With HISS, we obtain for an O vacancy near the interface in HfO2/SiO2/Si(001) (0.8 Å into a-SiO2 from interface 3, where SiO2 meets HfO2 (second interface), neighbours: 2 Hf, 1 Si) (remark: one site in one model; a metastable level in HSE06; not converged with the cell's size; the same calculation in HSE06 missed its lab check) a (+2/+1) charge transition level above the Si VBM of 0.61 eV.